* cubic In$_{4}$Sb$_{3}$Bi (No. 215), +1.5% biaxial strain in the (001) plane: BEEF-vdW frequency of the lowest Γ-point optical mode (negative values denote imaginary frequencies) 28.66 cm-1
* monoclinic Cs$_{2}$TiCl$_{4}$Br$_{2}$ (No. 12), on the lattice of Cs2HfCl4Br2: PET-OMAD-S (machine-learned potential) frequency of the lowest Γ-point optical mode (negative values denote imaginary frequencies) 34.48 cm-1